Calculated properties

- La₂W₃O₁₂ (lanthanum(III) tungstate) (Pbcn, no. 60): r2SCAN average volume per atom 24.1 Å³/atom
- Th2(CN2)N2 (Cmce): r2SCAN high-frequency dielectric constant ε_∞ (r2SCAN) 6.00
- inverse spinel zinc orthostannate (Imma, no. 74): r2SCAN (remark: or more) maximum eigenvalue of the hole effective-mass tensor 50 mₑ
- Be7 Rh4 (P6̄m2, no. 187): r2SCAN calculated energy band gap 0.00 eV
- B4 Co2 Nd1 Ru2 (P4̄, no. 81): r²SCAN+rVV10 majority-minus-minority spin polarisation of the current 0.0 %, v_F (rms) 2.07 10⁵ m/s, smallest unscreened plasma frequency for any polarisation direction 1.14 eV, bulk resistivity times mean free path, ρ_0λ 34.7 10⁻¹⁶ Ω m², ρ_0λ along the optimal transport axis 18.0 10⁻¹⁶ Ω m², resistivity times electron mean free path along the axis where the product is largest 64.9 10⁻¹⁶ Ω m²
- Be2 Ca1 Pd3 (P6/mmm, no. 191): PBEsol net magnetic moment μ 0.00 μ_B/atom
- TlNi2S3 (P-3m1): r2SCAN high-frequency dielectric constant 19.71, min. optical phonon freq. (Γ point) 43 cm⁻¹, frequency of the highest optical mode at the Γ point (LO–TO splitting included) 376 cm⁻¹
- K3H (P-3m1): r²SCAN+rVV10 average volume per atom 45.0 Å³/atom
- YThSbP (R3m): r2SCAN average volume per atom 27.4 Å³/atom
- Ac2 O2 Te1 (I4/mmm, no. 139): r2SCAN heat of formation -3.29 eV/atom
- TlCu2Te2 (I4/mmm): r2SCAN ω_max(Γ) without LO-TO splitting 176 cm⁻¹, minimum optical vibrational frequency 32 cm⁻¹, frequency ω for in-phase motion of thallium and its periodic copies 28 cm⁻¹
- Ba1 Pt1 Sr1 (Pnma, no. 62): r2SCAN imaginary part of the interband dielectric function averaged over 800–2500 nm 35.6, volume-normalized absorption cross-section of a small spherical particle in water, averaged over λ = 700–1350 nm 6.6 μm² per μm³, volume-normalized absorption cross-section of a small spherical particle in water, averaged over λ = 400–700 nm 30.0 μm² per μm³